regular Ge-Ge bond near the GeO₂/Ge(001) interface with 2 H atoms added, 1.1 Å from interface 1 on the Ge side
functional: DFT-r2SCAN
remark: one site in one model; not checked against measurements
reaction energy ΔE for passivation with a reservoir of H₂ molecules (Fermi level in the middle of the germanium band gap, negative when exothermic): 0.44 eV

substitutional carbon (C_O) with additional hydrogen near the a-SiO₂/a-InGaZnO₄ heterointerface, 2.5 Å into the a-InGaZnO₄ from interface 2
functional: DFT-r2SCAN
remark: one site in one model; includes a wider rearrangement of the stack; an unsure charge correction; the passivant doesn't stay bonded at the defect; not checked against measurements
passivation reaction energy at the midgap Fermi level of amorphous InGaZnO₄, chemical potential set by H₂ molecules (negative if exothermic): -2.07 eV

nitrogen-vacancy–hydrogen complex near the interface of SiO₂-capped polar GaN, 3.9 Å deep in GaN, interface 1, Ga-face (0001) GaN/SiO₂
functional: HISS
remark: one site in one model; the passivant doesn't stay bonded at the defect; not checked against measurements
energy change upon passivation, with atoms supplied by or released as H₂ molecules and the Fermi energy at the center of the GaN bandgap (negative when exothermic): -0.02 eV

C on Si's site with added H near the interface of nitrided SiO2 on the polar faces of 4H-SiC, 4H-SiC (0001) Si-face/SiO₂ after nitridation, interface 1, 3.2 Å into the 4H-SiC
functional: DFT-HSE06
remark: one site in one model; the passivant doesn't stay bonded at the defect; not checked against measurements
passivation reaction energy referenced to H₂ molecules, with the Fermi level at midgap of 4H-SiC (negative = exothermic): -0.50 eV

P_Si + H near the SiO₂/Si(001) interface, 7.8 Å from interface 1 on the Si side
functional: DFT-HSE06
remark: one site in one model; the passivant doesn't stay bonded at the defect; not checked against measurements
reaction energy ΔE for passivation with a reservoir of H₂ molecules (Fermi level in the middle of the silicon band gap, negative when exothermic): 1.18 eV

O vacancy with added H near the interface of Hf₀.₅Zr₀.₅O₂/SiO₂ on Si(001), 0.1 Å into the amorphous SiO2 from interface 2, the first interface of SiO2 with Hf0.5Zr0.5O2
functional: HISS
remark: one site in one model; not checked against measurements
reaction energy ΔE for passivation with a reservoir of H₂ molecules (Fermi level in the middle of the silicon band gap, negative when exothermic): -1.07 eV

an N dangling bond (backed by two Si and one Ga) with added H near the interface of Si3N4 on the polar faces of Al0.25Ga0.75N, 1.4 Å into the amorphous Si3N4 from interface 1, the metal face, (0001), of Al0.25Ga0.75N against Si3N4
functional: DFT-r2SCAN
remark: one site in one model; a lower structure may be missing; not checked against measurements
energy change upon passivation, with atoms supplied by or released as H₂ molecules and the Fermi energy at the center of the Al₀.₂₅Ga₀.₇₅N bandgap (negative when exothermic): -1.24 eV